DFT results

HSE06 hybrid DFT predicts that L12 CuPd<sub>3</sub> has a density of electronic states g(E) within roughly 0.4 eV on either side of the Fermi level of 0.656 states/eV per atom.
r2SCAN-L gives Cr<sub>2</sub>Pd<sub>5</sub>Pt in I4/mmm, tetragonal (remark: not the ground state) a density of electronic states g(E) within roughly 0.4 eV on either side of the Fermi level of 1.212 states/eV per atom, a near-E<sub>F</sub> spin polarization of 43.70 % and a largest local magnetic moment (spin contribution) of 2.998 μB.
vdW-DF-cx gives ordered Hf<sub>0.5</sub>Ti<sub>1.5</sub>CN in Pmmm, orthorhombic a density of electronic states g(E) within roughly 0.4 eV on either side of the Fermi level of 0.301 states/eV per atom.
GGA-PBEsol gives Sn<sub>3</sub>Te in P4/mmm, tetragonal a density of electronic states g(E) within roughly 0.4 eV on either side of the Fermi level of 0.449 states/eV per atom.
r2SCAN meta-GGA gives Co<sub>5</sub>Ge<sub>3</sub>Mn in P6<sub>3</sub>/mcm, hexagonal (remark: not the ground state) a density of electronic states g(E) within roughly 0.4 eV on either side of the Fermi level of 0.765 states/eV per atom, a near-E<sub>F</sub> spin polarization of -42.30 % and a largest local magnetic moment (spin contribution) of 3.470 μB.
r2SCAN meta-GGA predicts that Au<sub>4</sub>In<sub>3</sub>Sb in Cm, monoclinic has a density of electronic states g(E) within roughly 0.4 eV on either side of the Fermi level of 0.320 states/eV per atom.
HSE06 hybrid DFT predicts that Ag substituting for Al in A15 Nb3Al in Pm-3n (1 in 8) has a density of electronic states g(E) within roughly 0.4 eV on either side of the Fermi level of 0.931 states/eV per atom.
HISS gives a neutral V vacancy (6-fold site) in V9W4 in R-3m (52-atom cell) a density of electronic states g(E) within roughly 0.4 eV on either side of the Fermi level of 0.462 states/eV per atom.